r²SCAN+rVV10 run on Na₂PtS₃ (space group C2/m) finished: calculated density = 4.95 g/cm3, E_hull (compound itself excluded from the hull) = -13 meV/atom, cohesive energy per atom = 3.82 eV/atom
r²SCAN, from the optical spectrum run on Fe₃Ge (space group Fm-3m) finished: intraband plasma energy ħω_p = 6.18 eV
phonons alone in r²SCAN, at 300 K run on Zr4RhSi (space group Cmmm), spin-orbit: if heavy finished: phonon contribution to the electrical resistivity at room temperature at the r2SCAN level, with any spin-orbit coupling (SOC) correction included = 179.59 μΩ-cm, conduction-electron mean free path at room temperature calculated with r2SCAN plus any correction for spin-orbit interaction = 1.7 nm
r2SCAN run on (110)-oriented La₆Ga₁₁TaO₂₈ surface (space group C2) finished: surface formation energy = 1.2 J m⁻²